Computed values

B2GP-PLYP-D3(BJ)//ωB97X-D3(BJ) predicts that the fragmentation of an isolated FeI(CO)2 molecule into FeI(CO)⁻ and CO upon electron attachment (remark: not checked against measurements) has a reaction threshold energy from thermochemistry at 0 K of -0.48 eV.